{"formula": "tetragonal Na2TlGaTe4", "sg": "I-42m, tetragonal", "xc": "HSE06", "computed band gap [eV]": 0.53}
{"formula": "kalsilite KAlSiO4", "sg": "P31c, trigonal", "xc": "HSE06", "computed band gap [eV]": 6.34}
{"formula": "Na4Mg4Bi3Sb", "sg": "Pmc21", "xc": "HSE06", "computed band gap [eV]": 0.73}
{"formula": "trigonal Pb2InI5", "sg": "P3m1, trigonal", "xc": "rev-vdW-DF2", "computed band gap [eV]": 1.06}